{"formula": "Ir3InAl2", "sg": "P4/mmm", "case": "(110) surface, 6.3 Å film", "xc": "PBEsol", "near-Fermi-level density of states (DOS, window half-width ≈ 0.2 eV) [states/eV per atom]": 0.685}
{"formula": "VTaO4", "sg": "I-4m2", "case": "neutral Ta vacancy, 30-atom cell", "xc": "SOGGA", "near-Fermi-level density of states (DOS, window half-width ≈ 0.4 eV) [states/eV per atom]": 0.331, "spin polarisation near the Fermi level [%]": 83.56, "total spin magnetic moment of the cell [Bohr magnetons]": 4.999, "max. atomic spin moment ms [Bohr magnetons]": 1.740}
{"formula": "Ag2GeS2Se", "sg": "Cmc21, no. 36", "xc": "PET-OMat-S (machine-learned potential)", "formation energy [eV per atom]": -0.2}
{"formula": "In8P5As2Sb", "sg": "Amm2, no. 38", "case": "V_In× defect (site 2 of 4), 32-atom cell, from the pure elements", "xc": "r2SCAN+rVV10", "remark": "doubtful", "formation energy [eV]": 2.6}
{"formula": "LiZrPtGa", "sg": "F-43m", "xc": "WC", "electron effective mass m* [mₑ]": 1.80}
{"formula": "TlIn4I5", "sg": "C2/m, no. 12", "case": "V_In× defect (site 2 of 2), 30-atom cell, from the pure elements", "xc": "r2SCAN", "remark": "doubtful: it includes the strain energy of another functional's geometry", "formation energy [eV]": 0.5}
{"formula": "Ba2YS3", "case": "(010) film, about 13 Å thick (on the ordered crystal's own axes), with Se for the outermost S", "xc": "r2SCAN", "near-Fermi-level density of states (DOS, window half-width ≈ 0.2 eV) [states/eV per atom]": 0.386}
{"formula": "Cd3HgSe4", "sg": "Pmn21, no. 31", "case": "Tl_Hg defect, 1 in 4", "xc": "PBEsol", "substitution energy [eV]": 0.5}